Calculated properties

zinc-blende AlP (F-43m), Mg interstitial (Mg_i), defect charge of +2 | DFT-HSE06 | distance from Mg to P (the 4 nearest P) 2.42 Å | stretching force constant between Mg and P (the 4 nearest P) 5.4 eV/Å² | distance from Mg to Al (the 6 nearest Al) 2.87 Å | stretching force constant between Mg and Al (the 6 nearest Al) 2.4 eV/Å²